BaSrZn in I4mm by r2SCAN -> magnetisation 0.011 T, spin polarisation at Fermi level -16 %
Ba8In2Ga in C2/m by r2SCAN -> magnetisation 0.025 T, spin polarisation at Fermi level 81 %
CsLiPuO3 in P2_1/m by r2SCAN -> magnetisation 0.43 T
SrUF6 in Fm-3m by r²SCAN+U -> magnetisation 0.12 T
pyrochlore Gd2Ir2O7 by r2SCAN -> magnetisation 1.39 T, spin polarisation at Fermi level -78 %
Ba2MnUTe6 in I4/m by r²SCAN+rVV10 -> magnetisation 0.18 T, spin polarisation at Fermi level -35 %
AlCr4S8 in F-43m by r2SCAN -> magnetisation 0.53 T, spin polarisation at Fermi level 100 %
FeCo5Ni2 in I4/mmm by r2SCAN -> magnetisation 1.80 T, spin polarisation at Fermi level -72 %
LiSr2OsO6 in Fm-3m by r2SCAN -> magnetisation 0.097 T, spin polarisation at Fermi level 94 %
Cu2CrTi3(PO4)6 in R3 by r²SCAN+U -> magnetisation 0.053 T, spin polarisation at Fermi level 100 %
VFe4Ir in C2/m by r2SCAN -> magnetisation 1.48 T, spin polarisation at Fermi level -16 %
FeSn3 in I4_1/acd by r2SCAN -> magnetisation 0.29 T, spin polarisation at Fermi level -7 %